Computed values

crystal & symmetry & functional & refractive index n (λ → ∞) & optical permittivity ε_opt & n(589 nm) & birefringence in the long-wavelength limit & optical birefringence at 589 nm & lowest photon energy with direct absorption coefficient α_dir ≥ 1 μm⁻¹ [eV] \\
\hline
CoAsP & P21 & r2SCAN shifted to the HSE06 gap & 4.86 & 23.6 & 5.01 & 0.316 & 0.195 & 0.89 \\